## intermetallic HfTiZr$_{6}$Pd$_{4}$ in I4mm
HSE06 results
formation energy: -0.54 eV atom⁻¹

## Ba$_{3}$Mg$_{3}$Au$_{6}$Zn$_{2}$Cd in C2
PBEsol results
electronic density of states near the Fermi level (within about 0.4 eV): 0.471 states/eV per atom
formation energy referenced to the C2 phases of BaMgAu$_{2}$Zn and BaMgAu$_{2}$Cd: 4.507 meV/atom

## La2ZnPtO6 in P21/c, (010) surface, 11.4 Å film
r2SCAN+D3(BJ) results
surface energy: 1.73 J/m^2

## rock-salt ZrN, Zr-site Lu, 1/27 substitution
PBEsol results
electronic density of states near the Fermi level (within about 0.4 eV): 0.302 states/eV per atom

## SrYAgSSe$_{2}$(110) in Cmcm, 11.8 Å slab
r2SCAN+rVV10 results
ionization potential: 5.23 eV

## In2AlN3 in I-4m2, (100) surface, 6.7 Å film
r2SCAN results
calculated band gap E$_{g}$: 0.91 eV

## intermetallic FeIr$_{2}$Ni$_{8}$(100) in C2/m, 12.3 Å slab
HISS results
remark: doubtful: the run may have ended in a false, metastable or unconverged electronic or spin state
electronic density of states near the Fermi level (within about 0.2 eV): 0.212 states/eV per atom
spin polarisation of the electronic states near the Fermi level: 18.41 %

## MgB$_{2}$F$_{8}$ in C2/m
r2SCAN results
remark: doubtful: it includes the strain energy of another functional's geometry
formation energy: -3.29 eV atom⁻¹

## K2Cd2F2BrCl3 in Pm
PBEsol+D3 results
remark: doubtful: it includes the strain energy of another functional's geometry
formation energy: -1.92 eV atom⁻¹

## intermetallic SrMgAl$_{4}$(10$\bar{1}$0) in P6/mmm, 4.0 Å slab
r2SCAN results
remark: doubtful
electronic density of states near the Fermi level (within about 0.2 eV): 0.375 states/eV per atom

## In$_{3}$Ga$_{2}$As$_{4}$Sb(010) in Cm, 6.4 Å slab
HSE06 results
calculated band gap E$_{g}$: 0.89 eV

## LaTlSSe(11$\bar{2}$0) in R3m, 6.4 Å slab
PBEsol results
conduction band minimum below the vacuum level: 3.03 eV

## platinum oxide Pt$_{3}$O$_{4}$ in Pm$\bar{3}$n
r2SCAN-L results
electronic density of states near the Fermi level (within about 0.4 eV): 0.691 states/eV per atom

## intermetallic La$_{5}$Cu$_{4}$Zn(101) in P4/mmm, 3.5 Å slab
HSE06 results
remark: doubtful: it includes the strain energy of another functional's geometry
surface energy: 1.09 J/m^2

## 1T-VS$_{2}$
mBEEF results
electronic density of states near the Fermi level (within about 0.4 eV): 0.533 states/eV per atom
spin polarisation of the electronic states near the Fermi level: 82.44 %
maximum atom-resolved spin moment: 1.310 μB

## intermetallic Ti$_{4}$MnIr, film, in (110) orientation,, ca. 8 Å thick, outermost iridium exchanged for copper
PBEsol results
work function φ: 4.25 eV